Computed values

r²SCAN+rVV10 predicts that the etch step *RuI + *I → RuI2(g) (the Ru is an adatom, and takes I from the terrace) on Ru(0001) with 1.0 I per nm² on its terrace (1.01 nm² cell) has a Bader charge on the reacting I atom in the transition state of -0.25 e.